DFT results

[r2SCAN meta-GGA] amorphous indium gallium zinc oxide with an atomic ratio of In:Ga:Zn = 1:3:2, O atom (bonded to 2 In, 1 Ga and 1 Zn; 3.16 Å from the defect) at interstitial H (charge -1; as H on metal; nearest metals In at 1.7 Å, Zn at 1.9 Å, Ga at 2.3 Å, Ga at 2.9 Å and In at 3.3 Å) (remark: not checked against measurements; a learned potential made the glass; usually not the lowest form at this charge; without the cell's charged background, about 0.2 eV higher per unit of positive charge; with the core hole its sign may differ): initial-state O 1s core-level binding energy shift relative to the O average in the defect-free film = -0.72 eV, defect-induced initial-state shift in the O 1s binding energy of the same atom = -0.60 eV
[transition-state theory on rev-vdW-DF2//r²SCAN+rVV10 (no better than guessing on published processes)] bare Ru(0001) versus AlN(0001), with NH2 on three in four of the top Al atoms and NH3 on the rest, initial uptake of RuO4 with no inhibitor, precursor at 10 Pa (remark: this method missed its lab check on sticking probabilities; first steps on ideal surfaces, not a film's selectivity; the limits are for a further step that takes 1 s or no time; this approach missed its lab check on selectivity; uptake on Ru(0001) may be too high): lower bound on the uptake rate on Ru(0001) relative to that on AlN at 150 °C, as log10 = 23.4, lower bound on the uptake rate on Ru(0001) relative to that on AlN at 250 °C, as log10 = 19.5, lower bound on the uptake rate on Ru(0001) relative to that on AlN at 350 °C, as log10 = 16.9, upper bound for the uptake rate on Ru(0001) relative to that on AlN, as log10, at 150 °C = 30.2, upper bound for the uptake rate on Ru(0001) relative to that on AlN, as log10, at 250 °C = 27.7, upper bound for the uptake rate on Ru(0001) relative to that on AlN, as log10, at 350 °C = 26.0
[r²SCAN ΔSCF on r²SCAN+rVV10 geometries] gaseous bromine trifluoride (BrF3), F atom (bonded to Br; F-Br 1.83 Å; one of 2 alike), in the isolated-molecule limit: F 1s core-electron binding energy (CEBE) relative to vacuum after calibration to a single measured line = 691.93 eV, chemical shift ΔE_b of the fluorine 1s binding energy relative to fluorine bonded to hydrogen in HF vapour = -2.38 eV, initial-state term of ΔE_B(F 1s) relative to F attached to H in HF gas = 0.33 eV, F 1s BE shift due to final-state effects, referenced to F bound to H in HF vapor = -2.71 eV
[rev-vdW-DF2//r²SCAN+rVV10] bulk crystalline NiCl2 (space group R-3m), etch reaction NiCl2(s) + CO(g) → NiCl2(CO)(g) (remark: only r2SCAN+rVV10 has a lab check's verdict; another spin state is close in energy): overall energy of reaction per atom etched = 1.18 eV
[r²SCAN+rVV10] adsorption system of CH2F2 on hydroxylated HfO2(-111) (monoclinic phase), 2.3 terminal and 2.3 bridging OH nm^-2, coverage 0.76 × 10¹⁴ cm⁻², molecular state: net Bader charge of the adsorbate = -0.01 e, adsorption-induced vacuum level shift = -0.19 eV
[r2SCAN meta-GGA] amorphous indium gallium zinc oxide with an atomic ratio of In:Ga:Zn = 3:2:1, O atom (bonded to 2 In and 1 Ga; 2.89 Å from the defect) at an O vacancy holding one H (charge +1; as H on metal; the missing O was bonded to 2 In, 1 Ga and 1 Zn; nearest metals Ga at 1.9 Å, Zn at 2.5 Å, In at 2.7 Å, In at 3.1 Å and In at 3.6 Å) (remark: not checked against measurements; a learned potential made the glass; without the cell's charged background, about 0.2 eV higher per unit of positive charge; with the core hole its sign may differ): initial-state O 1s core-level binding energy shift relative to the O average in the defect-free film = -0.29 eV, defect-induced initial-state shift in the O 1s binding energy of the same atom = 0.05 eV
[r²SCAN+rVV10] short-circuited CoSi2(001)/ZrO2(001)/CoSi2(001) capacitor with a ferroelectric Pca2_1 film and Si-terminated electrodes, 8 cation planes thick, fluorite-type CoSi2 strained to fit the film, abrupt single-domain model, polarization counted from cubic fluorite, planes counted from the interface that the polarization points away from (remark: not checked against measurements): LDOS at E_F (cation plane 7) = 0.0039 per eV per cation, LDOS at E_F (cation plane 8) = 0.12 per eV per cation
[PBEsol (partly with r²SCAN force constants) + T-matrix and Boltzmann transport] cubic BAs (space group F-43m), O on As's site, charge -1, 2 unpaired electrons, O relaxed off the site, no free-carrier scattering, 1e20 defects/cm³ (remark: the same calculation in r2SCAN missed its lab check on dopants that give free carriers; leaves out scattering by the defect's spin or reorientation; from a small supercell, whose images affect the defect strongly): mean phonon-defect scattering rate at 1.5 THz (force-constant perturbation only) = 1.0 ns⁻¹, mean phonon-defect scattering rate at 2 THz (force-constant perturbation only) = 4.1 ns⁻¹, mean phonon-defect scattering rate at 3 THz (force-constant perturbation only) = 110 ns⁻¹, mean phonon-defect scattering rate at 4 THz (force-constant perturbation only) = 110 ns⁻¹, mean phonon-defect scattering rate at 6 THz (force-constant perturbation only) = 74 ns⁻¹, mean phonon-defect scattering rate at 8 THz (force-constant perturbation only) = 68 ns⁻¹
[PBEsol + Boltzmann transport with a constant mean free path] rutile PtO2 (space group P4_2/mnm), cell and coordinates from the r²SCAN meta-GGA (remark: the same calculation in r2SCAN missed its lab check; it has a gap, or nearly one, in some functional, so may be no metal; the lattice has imaginary phonons at 295 K in one or more functionals): Hall carrier density at 295 K from the absolute value of the average Hall coefficient = 6.24 ×10²² cm⁻³, Hall mobility per nm of mean free path at 295 K = 0.599 cm2/V·s
[r2SCAN meta-GGA] InGaZnO4 in the amorphous state, Zn atom (bonded to 4 O; to 5 O without the defect; 2.59 Å from the defect) at an O vacancy holding one H (charge +1; as H on metal; the missing O was bonded to 1 In and 3 Zn; nearest metals Zn at 1.8 Å, Zn at 2.0 Å, In at 2.2 Å, Zn at 2.6 Å and Ga at 3.3 Å) (remark: such values missed their lab check; a learned potential made the glass; the sign means little, as η is near 1): electric quadrupole interaction constant C_Q(⁶⁷Zn) = -23.5 MHz, electric field gradient asymmetry parameter = 0.95
[r²SCAN+rVV10//rev-vdW-DF2] adsorbed BHCl2 on W(110) (remark: the same calculation in rev-vdW-DF2 missed its lab check): binding energy to the surface (negative if bound) = -2.79 eV, formation energy taking HCl(g), BH3(g) and H2(g) as reference states = -4.56 eV
[r²SCAN with semicore states] amorphous indium gallium zinc oxide with an atomic ratio of In:Ga:Zn = 2:1:2, In atom (bonded to 6 O at 2.07 to 2.44 Å), sample 1, generated by quenching, no defect introduced (remark: such values missed their lab check, which had only other elements; a learned potential made the glass): ¹¹⁵In NQCC (C_Q) = -247 MHz
[scalar-relativistic r²SCAN] an isolated pair of neutral He and La atoms, lowest electronic state found, the interaction energy over the bare nuclei's repulsion (remark: not checked against measurements): Coulomb screening factor for atoms 0.1 Å apart = 0.461, Coulomb screening factor for atoms 0.125 Å apart = 0.399, Coulomb screening factor for atoms 0.15 Å apart = 0.351, Coulomb screening factor for atoms 0.2 Å apart = 0.278, Coulomb screening factor for atoms 0.25 Å apart = 0.220, Coulomb screening factor for atoms 0.3 Å apart = 0.176
[dielectric-dependent range-separated hybrid r²SCAN] Sn-substitutional Sb in freestanding ML 1T-SnS2: stable defect charge q (E_F = midgap) = 1 e, most positive thermodynamically stable charge = 1 e, most negative thermodynamically stable charge = -1 e
[ωB97M-V//ωB97X-D3(BJ)] gas-phase dissociation ZnCl2(PMe3)⁺ (in loosely held pieces) → ZnCl2 + PMe3⁺ (remark: not checked against measurements): dissociation energy (T = 0 K) = 0.29 eV
[detailed balance with unit sticking on rev-vdW-DF2] CH3 adsorbate on IrSi(011) with Si termination, indexed with axes b < a < c (remark: this method missed its lab check on binding energies): log10(k_d/s⁻¹) for desorption at 200 °C = -11.3, log10(k_d/s⁻¹) for desorption at 300 °C = -6.6, log10(k_d/s⁻¹) for desorption at 400 °C = -3.3
[RPBE on r²SCAN geometries] Ge at an Ta site in a-Ta2N, site average (remark: not checked against measurements; a learned potential made the glass; only 1 site gave a value; sites were chosen for an easy hop of the host's atom): E_m (hop into adjacent Ta vacancy) = 0.08 eV
[r²SCAN+rVV10] Si40O40N18C10H14 model of amorphous SiOCN with 11 at.% hydrogen, one CH4 molecule, at one cell's bottleneck, in a ring of 8 Si, 1 C, 2 N and 5 O atoms, centred 2.04 Å from the nearest atom of the undisturbed glass, closest contact H to H 1.89 Å, at the transition state (remark: the glass is a bond-switching model): 7th highest harmonic frequency from the guest-only partial Hessian = 1350 cm^-1, 8th highest harmonic frequency from the guest-only partial Hessian = 1340 cm^-1, 9th highest harmonic frequency from the guest-only partial Hessian = 1320 cm^-1, 10th highest harmonic frequency from the guest-only partial Hessian = 540 cm^-1, 11th highest harmonic frequency from the guest-only partial Hessian = 340 cm^-1, 12th highest harmonic frequency from the guest-only partial Hessian = 320 cm^-1
[r²SCAN-D4/SMD//B3LYP-D4] the aqueous oxidation of the Si-Si bond of Si(SiH3)2(OH)-SiH3 (a cluster model of silicon) by Br2, 3 further explicit waters, etchant at 1 mol/L, one-step oxidation (remark: this method missed its lab check): free energy of activation ΔG_act (25 °C, max. rise from reactants or any prior minimum) = 40.7 kJ/mol, decadic logarithm of the Eyring–Polanyi rate per bond in s⁻¹ at 25 °C with etchant at 1 mol dm⁻³ = 5.7
[RPBE] Mg at the coincidence interface of Cu(111) with Si-terminated 3C-SiC(111), one solute atom per 0.72 nm², matched at 13:9 surface cells, rotated by 13.9°, SiC strained by -1.4% and -1.4% (remark: the same calculation in r2SCAN missed its lab check; an idealized interface, with no sites tried inside the SiC; the conductor would break within itself first; includes a transfer of charge that parted faces wouldn't have): change in Griffith work of interfacial separation per solute atom (Rice-Wang, negative if embrittling), solute on the SiC fracture surface = -0.83 eV
[rev-vdW-DF2] SiF3N(CH3)2* on Co/Si-terminated CoSi(100): ΔE_ZPE,ads = 0.04 eV, net Bader charge of the adsorbate = 0.00 e, adsorption-induced work function change at a coverage of one adsorbate per 1.17 nm² = -0.48 eV, highest harmonic vibrational frequency of the adsorbate = 3033 cm^-1
[r²SCAN+rVV10] clean Si0.5Ge0.5(001)-2×1, band of the antisymmetric As-H stretch of AsH2 bonded to Si (one mode per cell) at the reacting site after the step AsH3(g) → AsH2* + H* (at the two atoms of one dimer (bare Si and bare Si)), 2.5 nm² supercell (remark: not checked against measurements; this method's intensities are noisy on Si and Ge, and weak ones by twofold or more; the product may have lower forms): IR intensity per cell with the field normal to the surface = 4.3 km/mol
[a mean-field microkinetic model on rev-vdW-DF2 (worse than guessing on published processes)] thermal ALD of TiAl on Al-terminated γ-TiAl(110) using sequential pulses of TiCl4, Al(CH3)3 and H2, doses: 10 Pa for 2 s then 100 Pa for 10 s then 100 Pa for 10 s, with 5 s purges (remark: this model missed its lab check; saturation is unsure, as dense layers rebuild the surface; no growth of TiAl, with solid TiC favoured; that may be false, as this functional puts deposition too far uphill; the outcome rests on a by-product's vapour pressure, which is very unsure): net Al gain per ALD cycle at a substrate temperature of 200 °C = 0.00 atoms/nm², net Ti gain per ALD cycle at a substrate temperature of 200 °C = 0.00 atoms/nm²
[DD-RSH-CAM] rhombohedral MoS2, point defect Sn_S, Wyckoff 3a site, 3-fold coordinated by Mo, mean neighbour distance 2.40 Å: (1-/0) charge transition level above the VBM = 0.55 eV, (1-/0) charge transition level below the CBM = 0.83 eV, (2-/1-) charge transition level above the VBM = 0.84 eV, (2-/1-) charge transition level below the CBM = 0.54 eV